{"formula": "amorphous SiBCN with 8% H (modelled as Si28B24N54C8H10)", "case": "reaction B-N + NH3 → B-NH2 + H-N of one molecule with one B-N bond, mean over 3 typical bonds", "xc": "r²SCAN on r²SCAN+rVV10 geometries", "remark": "barely checked against measurements; the glass is a bond-switching model; this glass's gap and easiest reactions may be those of defects; probably about 0.2 eV too low, to judge by coupled cluster on molecules; at some sites the attacked bond doesn't fully break", "transition-state energy (relative to the free gas and the empty glass) [eV]": 1.95}
{"formula": "the gas-phase protolysis Ir(acac)(CO)2 + H2O2 → Ir(OOH)(CO)2 + Hacac", "case": "Hacac: acetylacetone (enol), acac: acetylacetonate", "xc": "ωB97X-D3(BJ)", "Ir-O distance (new bond in the first product) [Å]": 2.00, "Ir-O Mayer bond order (new bond in the first product)": 0.97, "Hirshfeld charge on the Ir in the first product [e]": 0.08, "H-O distance (new bond in the second product) [Å]": 1.01, "H-O Mayer bond order (new bond in the second product)": 0.86}